Crystal, Symmetry, Case, Functional, "Near-Fermi-level density of states (DOS, window half-width ≈ 0.2 eV) [states/eV per atom]", ⟨vF⟩ [10⁵ m/s], Energy relative to the unstrained structure [meV per atom], σ_uniaxial (tensile > 0) [GPa]
cubic Zr₃Sn intermetallic, #225, +4.5% axial strain along [111] at fixed cross-section, DFT (PBEsol), 1.528, 2.068, 22.34, 6.922